Calculated properties

When boron nitride (BN) [P-6m2] (-3% biaxial strain in the (0001) plane, other dimensions held) is calculated with rev-vdW-DF2, the elastic strain energy is 58.81 meV atom⁻¹ and the average of the two in-plane principal stresses (tension taken as positive) is -37.61 GPa.

We ran PBEsol on NiAs-type titanium monoarsenide [P63/mmc] (remark: without LO-TO splitting) and found that its highest optical phonon frequency at Γ is 282 cm⁻¹.